DFT results

8H-carborundum (-2.4% (11-20) biaxial strain, out-of-plane dimension fixed) was studied in HSE06, where its mean distance to the nearest neighbour equals 1.846 Å, its shortest distance from C to its first shell of neighbours equals 1.845 Å and its longest distance from C to its first shell of neighbours equals 1.859 Å.
BeHgGe2N4 (space group C222, #21) was studied in r²SCAN (remark: doubtful), where its mean distance to the nearest neighbour equals 1.776 Å and its mean distance from the Ge site to its 2 nearest neighbours equals 1.698 Å.
Within r²SCAN, InSnO3 (space group P-31m, #162) (-2.4% (0001) biaxial strain, out-of-plane dimension fixed) is found to have a mean distance to the nearest neighbour of 2.001 Å, a shortest distance from O to its first shell of neighbours of 1.966 Å and a longest distance from O to its first shell of neighbours of 2.139 Å.
ordered Ta0.3Nb0.7 (space group C2/m, #12) (+1% (010) biaxial strain, out-of-plane dimension fixed) was studied in r²SCAN, where its mean distance to the nearest neighbour equals 2.858 Å, its shortest distance from Ta to its first shell of neighbours equals 2.849 Å and its longest distance from Ta to its first shell of neighbours equals 2.914 Å.
Within r²SCAN, VRh7 (space group P-6m2) (on the lattice of VCo7) is found to have a mean distance to the nearest neighbour of 2.470 Å and a mean distance from the Rh site to its 12 nearest neighbours of 2.485 Å.
Within r²SCAN, NiAg2CuO4 (space group P2/m) (+1% biaxial strain in the (001) plane, other dimensions held) is found to have a mean distance to the nearest neighbour of 1.975 Å, a shortest distance from Ag to its first shell of neighbours of 2.073 Å and a longest distance from Ag to its first shell of neighbours of 2.094 Å.
delta-gallium monoselenide (+3% shear deformation between [1-100] and [11-20]) was studied in r²SCAN+D3(BJ), where its mean distance to the nearest neighbour equals 2.439 Å, its shortest distance from Se to its first shell of neighbours equals 2.446 Å and its longest distance from Se to its first shell of neighbours equals 2.467 Å.
Within HSE06, Cs2LiAlH6 (space group Fm-3m, #225) (same cell size and shape as Rb2LiAlH6) is found to have a mean distance to the nearest neighbour of 2.041 Å and a mean distance from the Cs site to its 12 nearest neighbours of 2.861 Å.
Hf2Rh2GaAl (space group P-6m2, #187) (same cell size and shape as Ti2Rh2GaAl) was studied in r²SCAN, where its mean distance to the nearest neighbour equals 2.556 Å and its mean distance from the Hf site to its 14 nearest neighbours equals 2.819 Å.
KBrCl6 (space group C2/m) (+4.5% shear strain between [100] and [010]) was studied in r²SCAN, where its mean distance to the nearest neighbour equals 2.302 Å, its shortest distance from Cl to its first shell of neighbours equals 2.015 Å and its longest distance from Cl to its first shell of neighbours equals 2.402 Å.
magnesium metasilicate (space group P2_1/c, #14) (+3% (100) biaxial strain, out-of-plane dimension fixed) was studied in r²SCAN, where its mean distance to the nearest neighbour equals 1.702 Å, its shortest distance from Si to its first shell of neighbours equals 1.597 Å and its longest distance from Si to its first shell of neighbours equals 1.673 Å.
Within r²SCAN+rVV10, H2Ca2O3 (space group P-3m1, #164) (under uniaxial strain of +1.6% in the [11-20] direction, other dimensions fixed) is found to have a mean distance to the nearest neighbour of 1.565 Å, a shortest distance from Ca to its first shell of neighbours of 2.336 Å and a longest distance from Ca to its first shell of neighbours of 2.452 Å.
Within HSE06, Ba2TlSbO6 (space group Fm-3m, #225) (-4.5% (001) biaxial strain, out-of-plane dimension fixed) is found to have a mean distance to the nearest neighbour of 2.130 Å, a shortest distance from Tl to its first shell of neighbours of 2.091 Å and a longest distance from Tl to its first shell of neighbours of 2.235 Å.
Within r²SCAN, Co7Ni (space group P-6m2, #187) (same cell size and shape as Co7Pd) is found to have a mean distance to the nearest neighbour of 2.503 Å and a mean distance from the Ni site to its 12 nearest neighbours of 2.519 Å.
Within HSE06, RbNaBi2Ti4O12 (space group Amm2) (on the lattice of KNaBi2Ti4O12) is found to have a mean distance to the nearest neighbour of 1.952 Å and a mean distance from the Rb site to its 12 nearest neighbours of 2.924 Å.
TiSi2O6 (space group C2) (+5.4% shear strain between [001] and [010]) was studied in r²SCAN, where its mean distance to the nearest neighbour equals 1.639 Å, its shortest distance from Si to its first shell of neighbours equals 1.615 Å and its longest distance from Si to its first shell of neighbours equals 1.626 Å.